First-principles data

With LDA, we obtain for Pt$_2$Ni$_3$Pb$_4$ (space group P3m1, #156) (at 6 GPa) a density of states within about 0.2 eV of the Fermi level of 0.506 states/eV per atom. With GGA-PBEsol, we obtain for LiCaBi (space group P63/mmc) a density of 5.619 g/cm³, a mean distance to the nearest neighbour of 2.956 Å, a lattice constant a of 4.773 Å, a lattice constant c of 7.668 Å and a mean distance from the Ca site to its 12 nearest neighbours of 3.357 Å. With r2SCAN+D3(BJ), we obtain for carbon oxysulfide (COS) (space group R3m, #160) (+1% biaxial strain in the (10-10) plane) a mean electron mass of 1.69 electron masses. Calculations on K$_2$ZnCoH$_6$ (space group P-3m1, #164) with r²SCAN yield a density of 2.710 g/cm³, a mean distance to the nearest neighbour of 1.892 Å, a lattice constant a of 5.673 Å, a lattice constant c of 4.585 Å and a mean distance from the Zn site to its 6 nearest neighbours of 1.887 Å. Calculations on TiFe$_4$Ir (space group F-43m, #216) (+2.4% uniaxial strain along [001]) with MACE-MPA-0 (machine-learned potential) yield an energy relative to the unstrained cell of 4.531 meV/atom and a uniaxial stress, positive in tension of 4.740 GPa. With r²SCAN, we obtain for MgHgZn$_8$Se$_6$Te$_4$ (space group C2, #5) a mean electron mass of 0.12 electron masses. With PET-MAD-S 1.6 (machine-learned potential), we obtain for BaLaAlS4 (space group P21/m) a lowest optical phonon at the zone centre (negative if imaginary) of -37.70 cm⁻¹. Calculations on Ti$_2$IrRhCo$_2$Al$_2$ (space group P-4m2, #115) with PBEsol+DMFT yield a theoretical band gap of 0.00 eV. Calculations on Zr$_3$Pd (space group Pm-3n, #223) with GGA-PBEsol (remark: without LO-TO splitting) yield a top optical phonon of 239 cm⁻¹. With HSE, we obtain for soda ash (Na$_2$CO$_3$) (space group P6$_3$/mmc, #194) (-0.5% biaxial strain in the (0001) plane) a theoretical band gap of 4.98 eV. With LDA, we obtain for CB4Cl6O (space group R3m) a theoretical band gap of 3.83 eV. Calculations on ScRuZn5 (space group P4/mmm) (+2.4% biaxial strain in the (001) plane, other dimensions held) with r²SCAN (remark: doubtful) yield a longest distance from Sc to its first shell of neighbours of 3.142 Å. Calculations on C$_{10}$H$_{18}$Br$_2$Sb$_4$Te$_2$Sn (space group P-1, #2) with rVV10 yield a hole mass (harmonic mean over directions) of 1.406 m_e. Calculations on RbCuF$_6$ (space group R-3, #148) with r2SCAN+rVV10 yield a theoretical smallest direct gap of 1.123 eV. With Stillinger-Weber (force field), we obtain for Hg$_2$Cd$_4$S$_3$Se$_3$ (space group P3m1, #156) a bulk modulus of 59 GPa. With EV93, we obtain for EuAu (space group Cmcm, #63) a density of states within about 0.2 eV of the Fermi level of 1.153 states/eV per atom, a mean Fermi velocity of 2.529 10⁵ m/s, a spin polarisation near the Fermi level of 60.03 % and a largest spin moment on one atom of 6.642 μB.